Compound  Space group  Case  Method  Result
La2CaSe4  I-42d  -  PET-MAD-S 1.6 (machine-learned potential)  Voigt–Reuss–Hill shear modulus 29.47 GPa; Young's modulus E in the Hill approximation 74.94 GPa; second-order elastic constant C11 111.1 GPa; second-order elastic constant C12 24.47 GPa; second-order elastic constant C13 30.02 GPa; second-order elastic constant C33 101.4 GPa
tetragonal LaOF  P4/nmm  -  hybrid DFT (HSE06)  computed energy band gap 6.46 eV
cubic NbKO3  -  (110) in-plane biaxial strain of -0.75%  DFT-PBEsol  computed min. direct gap 2.103 eV
AlSe  -  free-standing 2D crystal, uniaxial strain εxx = +1.5%, x ∥ shortest lattice vector  DFT-PBEsol  hole effective mass (harmonic mean over directions) 0.754 m_0; E(ε) − E(0) 1.165 meV atom⁻¹; uniaxial stress (tension positive) 0.612 N/m
ZnMg6O7  R-3m  -0.8% axial strain in the [0001] direction  PET-OMAD-S+D3(BJ) (machine-learned potential)  volume per atom 9.1 Å^3/atom
SbVSe4  -  sheet  DFT-PBE  work function 5.44 eV
RuTiCa2O6  P4/mmm  -  r2SCAN+rVV10  mean density of states in a window of roughly ±0.2 eV centred on EF 0.120 states/eV per atom
Sn3S2Se  I4/mmm  -  DFT-PBEsol  formation energy per atom -0.45 eV/atom